HSE06 hybrid DFT gives Sr2OsH6 [Fm-3m] a theoretical band gap of 3.7 eV. r2SCAN+D4 gives BiZnO2Cl [Pmmn] a net moment of 0.0 μB per atom.